Simulation summary

HSE06 on r2SCAN geometries predicts that a Zn atom (neighbours O at 1.81, 1.86 and 2.03 Å; nearest metal In at 3.13 Å; 2.93 Å from the defect) at an O vacancy (charge +2; the missing O was bonded to 2 In, 1 Ga and 1 Zn; nearest metals Ga at 2.1 Å, In at 2.2 Å, In at 2.7 Å, Zn at 2.9 Å and Ga at 3.1 Å) in underdense amorphous InGaZnO4 of density 4.75 g/cm³ (remark: such values missed their lab check; a learned potential made the glass; includes a lasting rearrangement of the glass; the sign means little, as η is near 1) has a quadrupole coupling C_Q of ⁶⁷Zn of -49.9 MHz and a field-gradient asymmetry η of 0.97.